Computed values

At the r2SCAN+rVV10 with HSE06 band edges level, a Cs-on-Tm antisite defect in CsTmS2 (space group No. 166) (in the growth limit that most favours this defect) (remark: further charges may be stable) shows a formation energy in the -1 charge state with the Fermi level at the valence band maximum of 4.32 eV and a formation energy in the -2 charge state with the Fermi level at the valence band maximum of 5.53 eV.